Computed values

Sc$_6$Bi$_2$SbTe$_3$ [#12], -4.5% biaxial strain in the (001) plane, other dimensions held by MS1 => density of states within about 0.4 eV of the Fermi level 0.465 states/eV per atom
C$_{16}$H$_4$F$_6$P$_2$Te$_2$ [#2] by HSE06+D3 => calculated smallest direct gap 1.797 eV, hole mass (harmonic mean over directions) 1.448 m_e
Ba5Sr3Ca2Zn2 [Imm2] by rev-vdW-DF2 (remark: doubtful: it includes the strain energy of another functional's geometry) => energy of formation -0.08 eV per atom
Sc6Bi4SeS [C2] by LAK => calculated band gap 0.00 eV